Calculated properties

We ran PBEsol on HSE06 geometries on a manganese atom occupying a silicon lattice site in 3C-SiC (F-43m) (3C polytype, charge -2, spin 5/2, about Td symmetry, nucleus: Mn with 4 C at 2.06 Å, part of the defect and with the most spin) and found that its N↑ − N↓ in the atom's Voronoi cell is 3.450 electrons.

When a surface In atom (bonded to 5 O, and to F of the adsorbate; 1.2 Å below the adsorbate-free surface's top heavy atom; one of 2 alike) beside reacted WF6 (split into F5W (on In and O) and F (on In)) on bixbyite In2O3 exposing an adsorbate-free (111) plane (at a coverage of 0.56/nm²) is calculated with PBEsol ΔSCF on r2SCAN+rVV10 geometries (remark: its lab check passed, but had no case like this; its calibration, in a metal, may not carry over; other products may be lower), the In 3d5/2 core ionization energy (relative to the vacuum level of the surface with no adsorbate, calibrated using one experimental peak) is 449.51 eV.

When the reaction CH3C(CH2)NC(CH2)NC(CH3)CH3* → CH3C(CH2)NC(CH2)NC(CH2)CH3* + H* on Al/Cu-terminated η2-CuAl(001) (axes b < c < a) is calculated with optB88-vdW//rev-vdW-DF2 (remark: not checked against measurements), the reaction energy with each species adsorbed separately is 0.04 eV.

When a Ga atom (bonded to 4 O; to 5 O without the defect; 2.08 Å from the defect) at an O vacancy (charge +2; the missing O was bonded to 1 In and 2 Ga; nearest metals Ga at 2.1 Å, In at 2.1 Å, Ga at 2.2 Å, Ga at 2.6 Å and Ga at 3.4 Å) in amorphous In-Ga-O with In:Ga = 1:2 is calculated with r2SCAN meta-GGA (remark: such values missed their lab check; a learned potential made the glass), the ⁷¹Ga C_Q is 22.0 MHz and the asymmetry parameter of the nuclear quadrupole interaction is 0.40.

We ran r2SCAN+rVV10 on rescaled PBEsol geometries on atomic carbon adsorbed on the (111) surface of Co (Fm-3m) ((1×1) (332) vicinal, B step (close-packed, triangular microfacet), w = 11.3 Å, step-site C with 1 + 1 + 2 Co neighbours (terrace + edge + foot), C spacing along the step 7.3 Å) and found that its C magnetic moment is 0.2 μ_B.

When the gas-phase dissociation Hf(NMe2)3(OSiH3)⁻ → Hf(NMe2)2(OSiH3)⁻ + NMe2 is calculated with ωB97M-V//ωB97X-D3(BJ) (remark: not checked against measurements; the ion is at best metastable), the E_diss at 0 K is 3.17 eV.

We ran HSE06 on r2SCAN geometries on Si on C's site at the Lomer edge dislocation in C (Fd-3m) (Burgers vector 1/2⟨110⟩, line along ⟨110⟩, glide plane (001), core structure: 5/7 ring, one defect per 10.1 Å of line) (remark: not checked against measurements; the crystal between the cell's cores is strongly sheared) and found that its thermodynamically stable defect charge state at the core, midgap Fermi level is 0.00 e and its equilibrium charge state q in the bulk for EF = E_VBM + Eg/2 is 0.00 e.

We ran transition-state theory on HSE06-D3(BJ)//r2SCAN+rVV10 with a CCSD(T) cluster correction on the reaction O-VCl3* + H2O → O-VCl2(OH)* + HCl (co-reactant's ligand exchange; following O-H* + VCl4 → O-VCl3* + HCl; the grafted V is bonded to one O and one OH of the surface) on hydroxylated (101) surface of α-cristobalite SiO2, 4.9 OH nm⁻², all single silanols (A = 1.63 nm² per surface cell) (remark: r2SCAN+rVV10 missed its lab check on barriers; the products lie above the transition state) and found that its log10 k (s⁻¹) for barrier crossing from the adsorbed state, 400 °C is 6.8.

We ran TASK on N on Si's site near the interface of pseudomorphic Si0.75Ge0.25 on Si(001) (distance into Si0.75Ge0.25 from interface 1: 0.3 Å, first coordination shell of 1 Ge and 3 Si) (remark: one site in one model; the same calculation in HSE06 missed its lab check) and found that its thermodynamic charge transition level ε(0/-1) referenced to the Si0.75Ge0.25 valence band maximum is 0.47 eV.

When an O atom (bonded to 1 Ga and 2 Zn; 2.83 Å from the defect) at interstitial H (charge -1; as a hydroxyl; nearest metals Zn at 2.4 Å, Ga at 2.5 Å, Zn at 2.6 Å, Ga at 2.6 Å and In at 3.1 Å) in amorphous mixed oxide of indium, gallium and zinc in the atomic proportions 1:4:1 is calculated with r2SCAN meta-GGA (remark: such values missed their lab check; a learned potential made the glass; metals trap two of the electrons, and in HSE06 such forms are almost never as stable as charge +1; includes a lasting rearrangement of the glass; the sign means little, as η is near 1), the NQCC C_Q for ¹⁷O is -4.80 MHz and the asymmetry parameter of the nuclear quadrupole interaction is 0.99.

We ran DFT (PBEsol) on BaTiO3 in the perovskite structure with 4 Ca and 4 Hf substituting for Ba and Ti, respectively, per 8 f.u. (stress-free P1 structure, one SQS configuration, axes of the pseudocubic cell with a ≤ b ≤ c) (remark: not checked against measurements) and found that its a-axis length is 3.969 Å, its cell parameter along the b axis is 3.993 Å, its cell parameter along the c axis is 4.054 Å and its V/Z is 64.24 Å3.

When the reactant complex of the gas-phase ligand exchange SnCl2 + Al(C2H5)3 → Sn(C2H5)Cl + Al(C2H5)2Cl (singlet) is calculated with PBE0-D3(BJ)//ωB97X-D3(BJ) (remark: not checked against measurements), the relative enthalpy at 298 K (vs. separated reactants) is -60.7 kJ mol⁻¹.